Simulation summary

HISS predicts that Sm2Rh6BC in Fm-3m has a V/N of 14.5 Å3/atom.